Computed values

compound, case, method, remark, result
α-cristobalite SiO2(101) surface with 4.9 single silanol groups/nm², "reaction O-Ti(OEt)3* + H2O → O-Ti(OH)(OEt)2* + EtOH (co-reactant's ligand exchange; following O-H* + Ti(OEt)4 → O-Ti(OEt)3* + EtOH; the grafted Ti is bonded to one O of the surface), simulation box cross-sectional area: 1.63 nm2", r²SCAN+rVV10, -, "d_Ti–O (newly formed bond, final state) 1.83 angstrom; d_H–O (newly formed bond, final state) 0.98 angstrom"
"TiN(100) slab, bare before N was replaced by 3 F at 2.8 per nm²", "recoil ejection of Ti from the surface, Ti pushed directly away from the surface along its normal, 1 Ti-N and 4 Ti-F bonds holding it, 0.20 Å beneath the uppermost atom, 0.71 nm² cell at 0 K", r²SCAN molecular dynamics, not checked against measurements; the free atom's calculated spin isn't the real one's, "outward kinetic energy of the emitted titanium atom far from the surface, estimated for a recoil of 9.018 eV 0.16 eV; outward kinetic energy of the emitted titanium atom far from the surface, estimated for a recoil of 9.597 eV 0.73 eV; outward kinetic energy of the emitted titanium atom far from the surface, estimated for a recoil of 15.26 eV 5.90 eV"
the gas-phase silylation CoCl2 + SiH2Cl2 → Co(SiHCl2)Cl + HCl, -, transition-state theory with Eckart tunneling on ωB97M-V//ωB97X-D3(BJ), not checked against measurements, "log₁₀ reaction probability per collision (100 °C, high-pressure limit) -21.4; log₁₀ reaction probability per collision (200 °C, high-pressure limit) -17.6; log₁₀ reaction probability per collision (300 °C, high-pressure limit) -15.1; log₁₀ reaction probability per collision (400 °C, high-pressure limit) -13.3"
3C-GaP, "(O_P–Mg_Ga) defect complex, charge -1, spin 1/2, about Cs symmetry, nucleus: Ga with 3 P at 2.36 to 2.38 Å, with the most spin", PBEsol on HSE06 geometries, the isotropic part lacks core polarization, A_iso(⁶⁹Ga) 1508 MHz; dipolar hyperfine coupling T(⁶⁹Ga) (A∥ = A_iso + 2T) 71.3 MHz
MgSiO3 glass, "reaction Si-O + H2 → Si-H + H-O of one molecule with one Si-O bond, for one 1.65 Å Si–O bond chosen for a low-energy transition state, attacked Si bonded to 4 O, leaving O bonded to 1 Si and 2 Mg at 93° and 113° to that bond", rev-vdW-DF2 on r²SCAN+rVV10 geometries, the same calculation in r2SCAN+rVV10 missed its lab check on reaction energies; a learned potential made the glass; other bonds change too; the search is unsure in glasses with a metal, reaction energy relative to the gas-phase molecule and the pristine glass (negative = exothermic) 1.14 eV
"hydroxylated m-ZrO2 ((-111)) with surface densities of 2.3 terminal OH, 2.3 bridging OH and 2.3 H2O per nm²", "reaction O-H* + InMe3 → O-InMe2* + CH4 (first ligand exchange), slab model with a 1.33 nm² lateral cell", rev-vdW-DF2//r²SCAN+rVV10, not checked against measurements; other bonds change too, E_ads of the unreacted molecule (negative = bound) -0.82 eV
an adatom of Pd on free-standing monolayer 1T-SnSe2, -, rev-vdW-DF2, -, most stable charge state for E_F at midgap 0.00 e
"NH2/NH-terminated β-Si3N4(10-10) (4.5 NH2/nm², 4.5 NH/nm²)", "etch step (*N)3Si(OH) + H2O(g) + H2O(g) → (*N)2Si(OH)2 + *NH + H2O(g) (H2O breaking the Si-N back bond, with a second H2O as the proton's relay), simulation box with 1.32 nm² in-plane area", HSE06-D3(BJ)//r²SCAN+rVV10 with a ωB97M-V cluster correction, r2SCAN+rVV10 missed its lab check on barriers, intrinsic activation barrier (referenced to the adsorbed reactants) 2.86 eV; transition-state energy relative to the separated reactants 1.63 eV; E(TS) − E(adsorbed products) 1.63 eV
IrO(CH2CHCH2) adsorbed on Ir(100), -, r²SCAN+rVV10//rev-vdW-DF2, the same calculation in rev-vdW-DF2 missed its lab check, "formation energy relative to Ir(s), CH4(g), H2O(g) and H2(g) 2.65 eV"
amorphous indium gallium zinc oxide with an atomic ratio of In:Ga:Zn = 3:2:1, "O atom (bonded to 1 In, 1 Ga and 1 Zn; 3.82 Å from the defect) at interstitial H (charge +1; as a hydroxyl; nearest metals In at 2.4 Å, In at 2.6 Å, Ga at 3.0 Å, In at 3.1 Å and In at 3.3 Å)", HSE06 on r²SCAN geometries, such values missed their lab check; a learned potential made the glass, NQCC C_Q for ¹⁷O 3.88 MHz
"Re adatom on free-standing 1H-WSe2 monolayer with a WSe_6 vacancy, one W removed with all six nearest Se", as adsorbed, r²SCAN+rVV10, -, Bader charge of Re -0.12 e; Hirshfeld magnetic moment of Re 1.98 Bohr magnetons; total magnetic moment 1 Bohr magnetons; shortest rhenium–tungsten distance 2.94 angstrom
the aqueous oxidation of the Si-Ge bond of SiH(OH)2-GeH3 (a cluster model of SiGe) by H2O2 with HCl, "3 further explicit waters, etchant at 1 mol/L, its parts already together, multistep oxidation", PBE0-D3(BJ)/SMD//B3LYP-D4, this method missed its lab check, "Gibbs energy change ΔG for forming the prereaction complex from the separated reactants at 25 °C 13.1 kJ mol⁻¹; relative Gibbs energy of TS1 (Si-O bond forming and H transfer, 25 °C, separated reactants taken as zero) 48.2 kJ mol⁻¹; ΔG of the first intermediate (adduct) vs. separated reactants at 25 °C 49.3 kJ mol⁻¹; ΔG(separated reactants → TS2) at 25 °C (H transfer) 49.8 kJ mol⁻¹; relative free energy at 25 °C of the adduct formed as the second intermediate, with the sum of the isolated reactants set to zero 49.0 kJ mol⁻¹; ΔG_TS3 (relative to separated reactants, Ge-O formation, Si-Ge cleavage, O-O cleavage, H transfer, T = 25 °C) 71.7 kJ mol⁻¹"